Calculated properties

When B substituting for Si at the coincidence interface of Si-terminated CoSi2(111) with Si-terminated 3C-SiC(111) (substituting for Si 1.0 Å from the interface plane, one solute atom per 1.10 nm², matched at 9:13 surface cells, rotated by 13.9°, SiC strained by 1.5% and 1.5%) is calculated with r²SCAN (remark: not checked against measurements; an idealized interface, with no sites tried inside the SiC), the segregation energy E_seg (zero: solute substituting in bulk CoSi2, negative: bound) is -0.84 eV.
We ran PBEsol + Landauer transport on the MnP-type NiSi 47° (-1 0 1)/(0 0 -1) asymmetric GB (remark: the same calculation in r2SCAN missed its lab check on pure metals' clean boundaries; may depend on the cell's size; may not be converged) and found that its areal resistance is 2.28 fΩ m², its mean electron reflectance with the (-1 0 1) grain as the incident side is 60.9 %, its mean electron reflectance with the (0 0 -1) grain as the incident side is 52.7 % and its Landauer conductance per unit cross-sectional area is 0.2492 ×10¹⁵ S/m².
When the reaction O-[C4H12NSi]* + Hf(MeCp)2Me2 → O-Hf(MeCp)2Me* + [C4H12NSi]Me (Hf(MeCp)2Me2 = dimethylbis(methylcyclopentadienyl)hafnium) at a full inhibitor layer of bis(dimethylamino)dimethylsilane (bound by SiMe2(NMe2)2 + H* → SiC4H12N* + C2H7N; 2.1 per nm²), less one molecule per cell, on OH-terminated amorphous SiO2 (4.1 OH nm⁻²) (1.45 nm² surface unit cell, gas-phase pressure of 10 Pa) is calculated with transition-state theory on ωB97M-V//r2SCAN+rVV10 (remark: not checked against measurements; a higher saddle may lie on the way; from a constrained structure, not a true saddle; one patch of a glass that a learned potential made; the reference layer relaxed to a lower form; the slab has a lower form; the true top may be higher; with estimated vibrations), the base-10 logarithm of the per-site net rate in s⁻¹ at 150 °C, assuming no competing reactions is -25.8, the base-10 logarithm of the per-site net rate in s⁻¹ at 250 °C, assuming no competing reactions is -21.4 and the base-10 logarithm of the per-site net rate in s⁻¹ at 350 °C, assuming no competing reactions is -18.3.
We ran r2SCAN ΔSCF on r2SCAN+rVV10 geometries on a surface Hf atom (bonded to 6 O, and to Cl of the adsorbate; 1.3 Å below the adsorbate-free surface's top heavy atom) beside reacted HCl (split into Cl (on Hf) and H (on O)) on clean (-111) face of HfO2 in the monoclinic phase (adsorbed at a surface density of 0.76 × 10¹⁴ per cm²) (remark: its lab check passed, but had no case like this; other products may be lower; less sure for a transition metal in a compound) and found that its XPS chemical shift of Hf 4f7/2 from the substrate component is 0.11 eV, its initial-state term of ΔEB(Hf 4f7/2) relative to the substrate line is 0.06 eV and its final-state (screening) contribution to the Hf 4f7/2 binding energy shift from the substrate line is 0.05 eV.
When adsorbed NH2 on fluorinated bixbyite-phase Y2O3(111) with a bridging F density of 3.1 nm⁻² (adsorbed as the whole molecule, 0.52 per square nanometre) is calculated with r2SCAN+rVV10, the shortest interfacial N-Y bond, adsorbate N to substrate Y is 2.43 Å and the largest adsorption-induced change in N-H bond length is -0.007 Å.
When a loss peak (mostly the symmetric N-H stretch of weakly hydrogen-bonded NH2 bonded to Al) in the infrared difference spectrum (after less before, reacting groups only, field normal to the surface, 20 cm-1 line width) of the step N-H* + HfCl4 → N-HfCl3* + HCl on AlN(10-10) with 1 ML NH2 atop surface Al and 1 ML H atop surface N (one per site) (cell area 0.9 nm²) is calculated with r2SCAN+rVV10 (remark: noisy force constants; the product may have lower forms), the wave number (harmonic) is 3443 cm⁻¹.
When the reaction [C6H6N]* + HfCpCl3 → Cl* + [C6H6N]Hf(C5H5)Cl2 (HfCpCl3 = trichloro(cyclopentadienyl)hafnium) at a full inhibitor layer of aniline (bound by aniline → C6H6N* + ½ H2; 5.4 per nm²), less one molecule per cell, on bare Cu(111) surface (1.48 nm² supercell) is calculated with rev-vdW-DF2//r2SCAN+rVV10 (remark: not checked against measurements; a lower path may exist), the apparent activation energy relative to the separated reactants is 2.31 eV and the reaction barrier from the adsorbed state is 2.83 eV.
When the elementary step SiH3F* → SiH3* + F* on the Si-terminated (011) surface of PtSi (axes b < a < c) is calculated with RPBE//rev-vdW-DF2, the apparent activation energy relative to the gas-phase reactant is 0.93 eV.
We ran HSE06 on r2SCAN geometries on an O atom (neighbours Ga at 1.89 Å (which has 4 O), Zn at 1.95 Å (4 O), Zn at 1.99 Å (4 O); 2.45 Å from the defect) with the most spin in its sphere at interstitial H (charge 0; as H on metal; nearest metals Zn at 1.6 Å, Ga at 2.6 Å, Zn at 3.2 Å, Ga at 3.4 Å and In at 3.4 Å) in amorphous In-Ga-Zn-O (In:Ga:Zn = 1:2:1) (remark: a learned potential made the glass; the structure isn't a minimum in HSE06; this form is never the stable one in HSE06) and found that its local s spin magnetization inside the PAW sphere is 0.009 electrons and its p component of the local spin magnetization in the PAW sphere is 0.245 electrons.
When a substitutional phosphorus impurity at the oxygen site in cubic magnesium oxide (Fm-3m, no. 225) (charge 0, spin 1/2, about D3d symmetry, nucleus: O with 6 Mg at 2.09 to 2.10 Å, 5.95 Å from the atom with the most spin, mean of 6 alike) is calculated with r2SCAN on HSE06 geometries, the e²qQ/h for ¹⁷O is 0.12 MHz and the local spin population from Voronoi analysis is 0.002 electrons.
When the gas-phase dissociative electron attachment e⁻ + Si(allyl)Me3 → Si(allyl)Me2⁻ (rearranged) + CH3 is calculated with r2SCAN-D4//ωB97X-D3(BJ) (remark: not checked against measurements), the thermodynamic threshold (T = 0 K) is 2.68 eV.
We ran transition-state theory on HSE06-D3(BJ)//r2SCAN+rVV10 (no better than guessing on published processes) on the initial uptake of PH3 with no inhibitor on bare Si(100), with buckled dimers (p(2×2)) versus amorphous Si2N2O with 1.7 NH2, 3.4 OH and 3.4 NH per nm² (precursor pressure of 10 Pa) (remark: r2SCAN+rVV10 missed its lab check on sticking probabilities; first steps on ideal surfaces, not a film's selectivity; one patch of a glass that a learned potential made; the limits are for a further step that takes 1 s or no time; the slab has a lower form; this approach missed its lab check on selectivity; uptake on bare Si may be too low) and found that its lower limit of log₁₀[r_uptake(bare Si)/r_uptake(Si2N2O)] at 400 °C is 14.9, its lower limit of log₁₀[r_uptake(bare Si)/r_uptake(Si2N2O)] at 500 °C is 11.8, its lower limit of log₁₀[r_uptake(bare Si)/r_uptake(Si2N2O)] at 600 °C is 9.0, its upper bound on log10 of the ratio of the uptake rate on bare Si to that on Si2N2O at 400 °C is 17.8, its upper bound on log10 of the ratio of the uptake rate on bare Si to that on Si2N2O at 500 °C is 17.5 and its upper bound on log10 of the ratio of the uptake rate on bare Si to that on Si2N2O at 600 °C is 15.9.